Calculated properties

* SiCl4 adsorbed on a bare NiAl(110) slab, intact molecule, surface coverage 1.08 nm^-2: r2SCAN+rVV10 (remark: at best metastable, as a reacted form is lower in r2SCAN+rVV10) shortest nonbonded distance from Cl of the adsorbed species to Al of the substrate surface 3.71 Å, maximum change in Si–Cl bond length upon adsorption 0.004 Å